Within PBE, a (0 1 0) slab of orthorhombic O4SiSn (Cmmm, #65) (9.7 Å thick film) is found to have a CBM depth below vacuum of 5.59 eV. Within PBE, a (1 1 0) slab of orthorhombic strontium carbonate (Pnma, #62) (8.4 Å thick film) is found to have a CBM depth below vacuum of 2.19 eV. Within r2SCAN+rVV10, a 2D sheet of rhombohedral BiSbTe3 (R3m, #160) (1L) (remark: doubtful) is found to have a CBM depth below vacuum of 4.16 eV. Within HSE06, a 2D sheet of gallium germanium telluride is found to have a CBM depth below vacuum of 3.95 eV. A (11-20) slab of trigonal AlCu2GaO4 (P-3m1, #164) (7.3 Å thick film) was studied in PBEsol, where its CBM depth below vacuum equals 3.79 eV. Within HSE06, a (10-10) slab of α-sodium disulfide (11.1 Å thick film) is found to have a CBM depth below vacuum of 2.98 eV. Within PBE+D3(BJ), a (11-20) slab of rhombohedral AsIMg2 (R3m, #160) (6.6 Å thick film) is found to have a CBM depth below vacuum of 3.54 eV. Within PBEsol, a (11-20) slab of rhombohedral AgS2Sc (R3m, #160) (7.5 Å thick film) is found to have a CBM depth below vacuum of 4.08 eV. A sheet of Ga3TeSe2 was studied in LDA, where its CBM depth below vacuum equals 4.15 eV. A 2D sheet of monoclinic GeSeSnTe (Pm, #6) (2 layers thick) was studied in PBE0@PBE (remark: doubtful), where its CBM depth below vacuum equals 4.20 eV. The (11-20) surface of wurtzite InSb (P63mc) (4.6 Å film) was studied in PBE, where its CBM depth below vacuum equals 3.56 eV. When InSb (zincblende, F-43m) is measured, the electron affinity is 4.59 eV (298 K). A (0 0 1) slab of tetragonal magnesium acetylide (I4/mmm, #139) (8.4 Å thick film) was studied in PBEsol, where its CBM depth below vacuum equals 4.07 eV. A 2D sheet of tetragonal lead tetrafluoride (I4/mmm, #139) (2 layers thick) was studied in r2SCAN+D3(BJ), where its CBM depth below vacuum equals 8.18 eV. Within rSCAN, a 2D sheet of rhombohedral gallium(II) telluride (R3m, #160) (3 layers thick) (remark: doubtful) is found to have a CBM depth below vacuum of 4.01 eV. Within r²SCAN, the (110) surface of ThSiO4 (I41/amd) (10.1 Å film) is found to have a CBM depth below vacuum of 2.53 eV. The (110) surface of BeZnO2 (I-42d) (6.1 Å film) was studied in PBE, where its CBM depth below vacuum equals 3.61 eV. A (11-20) slab of rhombohedral AsBBiIn (R3m, #160) (8.3 Å thick film) was studied in PBE, where its CBM depth below vacuum equals 4.03 eV. The (110) surface of Sc2AlN3 (I4/mmm) (11.0 Å film) was studied in r2SCANh, where its CBM depth below vacuum equals 2.34 eV. Within r2SCAN+D4, a (0 0 1) slab of theta-aluminum oxide (10.9 Å thick film) is found to have a CBM depth below vacuum of 3.39 eV. As measured, Al2O3 (amorphous) has an electron affinity of 3 eV. A (0 1 0) slab of monoclinic Sb2SeSn2Te4 (Cm, #8) (12.2 Å thick film) was studied in PBEsol, where its CBM depth below vacuum equals 4.10 eV. A (11-20) slab of trigonal Ba2OS (P3m1, #156) (6.9 Å thick film) was studied in LDA, where its CBM depth below vacuum equals 2.08 eV. A neutral S vacancy defect (next to 2 Mo and 1 Nb) in a sheet of MoNbReS6 (27-atom supercell) was studied in HSE06, where its CBM depth below vacuum equals 4.67 eV. Within PBEsol, a (11-20) slab of ferroelectric lithium tantalate (R3c, #161) (10.3 Å thick film) is found to have a CBM depth below vacuum of 3.42 eV. Within HSE06@PBE, a (0001) film of LiNbO3 (about 9 Å thick) is found to have a CBM depth below vacuum of 1.87 eV. The (11-20) surface of BaGeF6 (R-3m) (7.5 Å film) was studied in vdW-DF-cx, where its CBM depth below vacuum equals 3.45 eV. Within PBE, the (010) surface of Ga2Al3NP4 (Cm) (5.6 Å film) is found to have a CBM depth below vacuum of 4.93 eV. A 2D sheet of trigonal Ga2SeTe (P3m1, #156) (1L) was studied in PBE+D3(BJ) (remark: doubtful), where its CBM depth below vacuum equals 4.18 eV. The (11-20) surface of Li4CaMgSi2 (R3m) (6.7 Å film) was studied in r2SCAN+D4, where its CBM depth below vacuum equals 3.14 eV. Within BLYP, a (0 1 0) slab of M'-type yttrium tantalate (16.3 Å thick film) is found to have a CBM depth below vacuum of 3.14 eV. Within r²SCAN, a (0 1 0) slab of monoclinic KSb2 (C2/m, #12) (8.4 Å thick film) is found to have a CBM depth below vacuum of 3.55 eV. Within r²SCAN, a (1 1 1) slab of fluorite-type barium chloride (17.1 Å thick film) is found to have a CBM depth below vacuum of 1.35 eV. A (100) film of SiO2 (about 10 Å thick, with S for the outermost O) was studied in PBEsol, where its CBM depth below vacuum equals 3.81 eV.